Task: estimate the r2SCAN result for an In atom (bonded to 6 O; 4.00 Å from the defect) at an O vacancy holding one H (charge -1; as H on metal; the missing O was bonded to 1 In, 1 Ga and 2 Zn; nearest metals Zn at 1.7 Å, Ga at 2.0 Å, Zn at 2.3 Å, In at 2.5 Å and Zn at 3.2 Å) in reduced-density amorphous InGaZnO4 (ρ = 4.75 g cm⁻³) (remark: such values missed their lab check, which had only other elements; a learned potential made the glass; it may ionize in a larger cell; metals trap two of the electrons, and in HSE06 such forms are almost never as stable as charge +1).
Answer: quadrupole coupling C_Q of ¹¹⁵In -203 MHz and field-gradient asymmetry η 0.67